DFT results

D019 WIr₃ in P6₃/mmc, (0001) facet, 6.6 Å slab
functional: PBEsol
density of states N(E) averaged over approximately E_F ± 0.2 eV: 0.647 states/eV per atom

NiCdZnSn in P3m1, (11-20) facet, 6.3 Å slab
functional: PBEsol
remark: doubtful
density of states N(E) averaged over approximately E_F ± 0.2 eV: 0.574 states/eV per atom

HfVS₄ in P2/m
functional: PBE+D3(BJ)
density of states N(E) averaged over approximately E_F ± 0.2 eV: 0.455 states/eV per atom
spin polarization around the Fermi energy: 85.32 %
highest spin magnetic moment among all atomic sites: 1.034 Bohr magnetons

GaAlNAs in R3m
functional: LDA
density of states N(E) averaged over approximately E_F ± 0.2 eV: 0.158 states/eV per atom
mean magnitude of the group velocity on the Fermi surface: 5.137 10⁵ m/s

AgO₄I in I4₁/a, (0 0 1) facet, 11.7 Å slab
functional: PBEsol
remark: doubtful
density of states N(E) averaged over approximately E_F ± 0.2 eV: 0.095 states/eV per atom

niobium monoboride (NbB), film with its surfaces parallel to the (001) planes, approximately 8 Å thick, with Ta on the outermost Nb sites
functional: r2SCAN
density of states N(E) averaged over approximately E_F ± 0.2 eV: 0.247 states/eV per atom

LaCu2Si2 in I4/mmm, (100) surface, 8.2 Å film
functional: PBE
density of states N(E) averaged over approximately E_F ± 0.2 eV: 0.461 states/eV per atom

MoFeP in Pnma, (010) surface, 3.6 Å film
functional: PBE
remark: doubtful
density of states N(E) averaged over approximately E_F ± 0.2 eV: 1.031 states/eV per atom

aluminum (Al) in Fm-3m
functional: PW91
density of states N(E) averaged over approximately E_F ± 0.2 eV: 0.390 states/eV per atom
mean magnitude of the group velocity on the Fermi surface: 15.03 10⁵ m/s

Ba₃Al₃SiGe₂ in R32
functional: PBE
density of states N(E) averaged over approximately E_F ± 0.2 eV: 0.553 states/eV per atom

VSnS₄ in P2/m, nanosheet, 2L
functional: PBE+D3(BJ)
density of states N(E) averaged over approximately E_F ± 0.2 eV: 0.372 states/eV per atom
spin polarization around the Fermi energy: 69.20 %
highest spin magnetic moment among all atomic sites: 0.816 Bohr magnetons

PdAu, (001) film, about 12 Å thick ({111} on the underlying cubic axes)
functional: PBEsol
remark: doubtful
density of states N(E) averaged over approximately E_F ± 0.2 eV: 0.806 states/eV per atom